{"compound": "Zr2W3Ni", "space_group": "C2", "system": "at 8 GPa", "method": "HSE06 hybrid DFT", "V/N [Å³/atom]": 16.4}
{"compound": "V3Cr4Si", "space_group": "Pmmm, #47", "method": "r2SCAN meta-GGA", "V/N [Å³/atom]": 12.0}
{"compound": "LaNbS4", "space_group": "I41/a, #88", "system": "on the lattice of LaVS4", "method": "PBEsol0", "calculated min. direct gap [eV]": 2.796}
{"compound": "ordered Mg0.4Zn0.6S0.4Se0.6", "space_group": "Imm2, #44", "method": "HSE06 hybrid DFT", "V/N [Å³/atom]": 23.0}
{"compound": "NaAu3ZrTe4", "space_group": "Imm2, #44", "method": "r2SCAN meta-GGA", "remark": "doubtful", "harmonic mean of the directional hole effective masses [mₑ]": 0.515}
{"compound": "Cs2TcFCl5", "space_group": "I4mm, #107", "method": "DFT (PBEsol)", "compression modulus [GPa]": 11}
{"compound": "Cr2NiZn", "space_group": "P4/mmm", "method": "PET-OMat-S (machine-learned potential)", "compression modulus [GPa]": 97}
{"compound": "K3FeO4", "space_group": "I4/mmm, #139", "method": "HSE06 hybrid DFT", "net magnetization [Bohr magnetons per atom]": 0.62}